DFT results

1. SnMg₂SiN₄ [#82], +1% [001] uniaxial strain: HSE06@PBE calculated direct gap Eg,dir 3.654 eV
2. ordered Al₁.₅Ga₀.₅Se₃ [#8], (001)-plane biaxial strain: +1.5%: r²SCAN hole effective mass (harmonic mean over directions) 0.622 mₑ, elastic strain energy 2.424 meV atom⁻¹, mean in-plane stress (negative in compression) 0.961 GPa